DFT results

Within DFT-PBEsol, Cs2SrZn2S4 (space group C2/m, monoclinic) is found to have a volume per atom of 27.0 Å³ per atom. Au3TaSSe3 (space group R3m, rhombohedral) was studied in PET-MAD-S 1.6+D3(BJ) (machine-learned potential), where its volume per atom equals 26.0 Å³ per atom. WPt2Cu (space group P4/mmm, tetragonal) (under biaxial strain of +1.5% in the (100) plane) was studied in DFT (r2SCAN), where its volume per atom equals 14.6 Å³ per atom. Zr2PbGeS6Se2 (space group Cm, monoclinic) was studied in optB86b-vdW, where its volume per atom equals 23.5 Å³ per atom.